compound; case; method; remark; result
NH3* on Mo(110); simulation cell of 1.12 nm² in the surface plane; optB88-vdW//rev-vdW-DF2; -; "mean adsorption energy per adsorbate at 0.9 per nm² (negative values mean binding) -1.12 eV; mean adsorption energy per adsorbate at 3.6 per nm² (negative values mean binding) -0.97 eV; mean adsorption energy per adsorbate at 5.3 per nm² (negative values mean binding) -0.83 eV; mean adsorption energy per adsorbate at 7.1 per nm² (negative values mean binding) -0.72 eV"
amorphous InGaZnO_x (In/Ga/Zn molar ratio 2/1/3); "In atom (bonded to 5 O; 3.14 Å from the defect) at an O vacancy (charge +2; the missing O was bonded to 2 In and 2 Zn; nearest metals Zn at 2.5 Å, Zn at 2.5 Å, In at 2.5 Å, In at 3.0 Å and Zn at 3.1 Å)"; DFT (r2SCAN); "not checked against measurements; a learned potential made the glass; without the cell's charged background, about 0.2 eV higher per unit of positive charge; with the core hole its sign may differ"; "In 1s binding energy shift in the initial-state approximation, relative to the In mean in the pristine film 0.36 eV; initial-state In 1s core-level binding energy shift relative to the same atom in the defect-free structure 0.04 eV"
hydrogenated a-SiCN containing 39 atom % H (Si36N22C28H54 supercell); reaction Si-H + HBr → Si-Br + H2 of one molecule with one Si-H bond, at one 1.5 Å bond picked for a low transition state, with the attacked Si bonded to 1 H, 1 N and 2 C, and the leaving H to 1 Si, with the molecule beside it, before it reacts; r2SCAN+rVV10; the glass is a bond-switching model; "net atomic charge on the attacked Si (Bader) 2.83 e; Bader charge of the leaving hydrogen -0.64 e; net atomic charge of the molecule's Br from Bader analysis -0.28 e; Bader charge on the transferred H atom 0.21 e"
ZrCp(NMe2)3 adsorbed on hydroxylated monoclinic HfO2(-111), with 2.3 terminal OH and 2.3 bridging OH per nm²; coverage 0.76 per nm², intact; HSE06-D3//r2SCAN+rVV10; not checked against measurements; E_ads (negative for stable adsorption) -1.72 eV